Computed values

TaNbO5 (Pmn21), (100) surface, 5.8 Å film
functional: SevenNet-l3i5 (machine-learned potential)
surface energy: 0.66 J m⁻²

TaMoCN (P3m1, No. 156), Sb-for-Ta substitution (Sb$_{Ta}$) (site 3 of 3), 16.7% Sb substitution
functional: r2SCAN
density of states N(E) averaged over approximately E$_F$ ± 0.4 eV: 0.376 states/eV per atom

HfO2, (100) film, about 8 Å thick, with S for the outermost O
functional: r2SCAN
calculated band gap: 1.93 eV

NiPt, (110)-oriented film, thickness ≈ 8 Å, indexed as {100} in the underlying cubic cell, Sn substituted for the outermost Pt
functional: PBE
average nearest-neighbor distance ⟨d$_{NN}$⟩: 2.606 angstrom
thickness between the outermost atoms: 6.198 angstrom
substituent–host nearest-neighbor distance in the film: 2.661 angstrom